Simulation summary

DFT (r2SCAN) gives KP3S2 (P21/m) a mass density of 2.10 g/cm^3, an energy above the convex hull of competing phases of 226 meV per atom and an energy of cohesion of 3.19 eV/atom.

DFT (PBEsol) predicts that KHoTi2O6 (Pmc21) has a mass density of 5.78 g/cm^3.